{"formula": "trigonal NbTaSi₃C₅", "sg": "P3m1, #156", "case": "neutral Taᵢ center, pure-element reservoirs, 40-atom supercell", "xc": "DFT (PBEsol)", "defect formation energy [eV]": 3.54}
{"formula": "orthorhombic CoPd₂Cs₂S₄", "sg": "Fmmm, #69", "case": "neutral V_{Co} center, pure-element reservoirs, 36-atom supercell", "xc": "r²SCAN+rVV10", "remark": "doubtful: it includes the strain energy of another functional's geometry", "defect formation energy [eV]": 1.84}
{"formula": "monoclinic ZnAgAu₆Sr₂", "sg": "C2/m, #12", "case": "neutral Hᵢ center, pure-element reservoirs, 30-atom supercell", "xc": "PET-OMat-S (machine-learned potential)", "defect formation energy [eV]": 0.43}
{"formula": "tetragonal Pd₂TiSc", "sg": "P4/mmm, #123", "case": "neutral Sc_{Pd} center, pure-element reservoirs, 32-atom supercell", "xc": "optB88-vdW", "remark": "doubtful: it includes the strain energy of another functional's geometry", "defect formation energy [eV]": 1.78}